{"formula": "K3Au3P2", "sg": "R-3m, No. 166", "case": "temperature: 600, doping: 19", "xc": "r2SCAN meta-GGA", "transport effective mass at an electron density of 10¹⁹ cm⁻³ and 600 K [m_e]": 0.37, "complexity factor at 600 K under 10¹⁹ cm⁻³ electron doping": 5.3, "best-axis power factor S²σ at optimal electron doping at 600 K for a relaxation time of 10 fs [μW/(cm K²)]": 61.7, "hole conductivity effective mass at 600 K and a carrier concentration of 10¹⁹ cm⁻³ [m_e]": 0.90, "Nv*K* (p-type, 10¹⁹ cm⁻³, 600 K)": 5.1, "p-type PF_max (best axis, 600 K, τ = 10 fs) [μW/(cm K²)]": 53.1}
{"formula": "K3Au3Sb2", "sg": "R-3m, No. 166", "case": "temperature: 600, doping: 19", "xc": "r2SCAN meta-GGA", "transport effective mass at an electron density of 10¹⁹ cm⁻³ and 600 K [m_e]": 0.25, "complexity factor at 600 K under 10¹⁹ cm⁻³ electron doping": 2.6, "best-axis power factor S²σ at optimal electron doping at 600 K for a relaxation time of 10 fs [μW/(cm K²)]": 27.9, "hole conductivity effective mass at 600 K and a carrier concentration of 10¹⁹ cm⁻³ [m_e]": 0.61, "Nv*K* (p-type, 10¹⁹ cm⁻³, 600 K)": 1.4, "p-type PF_max (best axis, 600 K, τ = 10 fs) [μW/(cm K²)]": 67.2}
{"formula": "Cs2AuBi", "sg": "Cmcm, No. 63", "case": "temperature: 600, doping: 19", "xc": "r2SCAN meta-GGA", "transport effective mass at an electron density of 10¹⁹ cm⁻³ and 600 K [m_e]": 0.70, "complexity factor at 600 K under 10¹⁹ cm⁻³ electron doping": 2.3, "best-axis power factor S²σ at optimal electron doping at 600 K for a relaxation time of 10 fs [μW/(cm K²)]": 45.8, "hole conductivity effective mass at 600 K and a carrier concentration of 10¹⁹ cm⁻³ [m_e]": 2.81, "Nv*K* (p-type, 10¹⁹ cm⁻³, 600 K)": 0.90, "p-type PF_max (best axis, 600 K, τ = 10 fs) [μW/(cm K²)]": 48.6}
{"formula": "K2AuBi", "sg": "Cmcm, No. 63", "case": "temperature: 600, doping: 19", "xc": "r2SCAN meta-GGA", "transport effective mass at an electron density of 10¹⁹ cm⁻³ and 600 K [m_e]": 0.40, "complexity factor at 600 K under 10¹⁹ cm⁻³ electron doping": 1.6, "best-axis power factor S²σ at optimal electron doping at 600 K for a relaxation time of 10 fs [μW/(cm K²)]": 66.9, "hole conductivity effective mass at 600 K and a carrier concentration of 10¹⁹ cm⁻³ [m_e]": 1.76, "Nv*K* (p-type, 10¹⁹ cm⁻³, 600 K)": 2.6, "p-type PF_max (best axis, 600 K, τ = 10 fs) [μW/(cm K²)]": 68.3}